Computed values

| Crystal | Space group | System | Theory | Remark | Formation energy [eV per atom] |
|---|---|---|---|---|---|
| Ca3SiO | Imma | - | HSE06 | doubtful: it includes the strain energy of another functional's geometry | -1.51 |
| Cd8Hg2Te3SSe6 | No. 6 | - | PBEsol | - | -0.42 |
| Ti2PtSi2 | No. 127 | - | HSE06 | - | -1.00 |
| ordered Mg0.25Zn0.75O | No. 11 | - | r2SCAN | - | -1.89 |
| La2Cu2GeSn | No. 187 | - | PET-MAD-S 1.6 (machine-learned potential) | - | -0.69 |
| BiSbSi3S9 | No. 173 | - | LDA | doubtful: it includes the strain energy of another functional's geometry | -0.49 |
| Bi3GaO6 | No. 14 | - | SevenNet-l3i5 (machine-learned potential) | - | -1.30 |
| NbAs2 | C2/m | - | r2SCAN | - | -0.62 |
| D019 La3Al | - | - | TM | doubtful: it includes the strain energy of another functional's geometry | -0.22 |
| Ca2Pd3Si | R-3m | - | MS1 | doubtful: it includes the strain energy of another functional's geometry | -0.77 |
| LaRu | No. 194 | - | LDA | doubtful: it includes the strain energy of another functional's geometry | -0.08 |
| Ir5Co9 | No. 156 | - | PET-OMat-S (machine-learned potential) | - | 0.04 |
| Sc2Ag2Cr3WO16 | No. 115 | - | r2SCAN | - | -2.05 |
| HfTi2Te6 | P-31m | sheet, 1 layer | rev-vdW-DF2 | doubtful: it includes the strain energy of another functional's geometry | -0.65 |
| Cs3Na5Te8 | Cm | - | vdW-DF-cx | doubtful: it includes the strain energy of another functional's geometry | -0.81 |
| MnFe2Ni3 | No. 129 | - | PBEsol | - | 0.00 |
| ordered SnS0.5Te0.5 | No. 26 | - | PBEsol | - | -0.34 |
| MgCu9Sn2 | No. 166 | - | r2SCAN | - | 0.03 |
| ZrClBr2 | Cmcm | - | rev-vdW-DF2 | - | -1.75 |
| Sc4BiTe2S | Pmmm | - | PET-OMat-S (machine-learned potential) | - | -1.12 |
| Ag6SnSb | No. 187 | - | HSE06 | doubtful: it includes the strain energy of another functional's geometry | -0.01 |
| SrZn2Sb2O8 | P-3 | - | PBEsol | - | -1.61 |
| La4SiGeBr4 | No. 10 | - | MACE-MPA-0+D3(BJ) (machine-learned potential) | - | -1.64 |
| TiNb2Cu | No. 99 | - | HSE06 | doubtful: it includes the strain energy of another functional's geometry | 0.07 |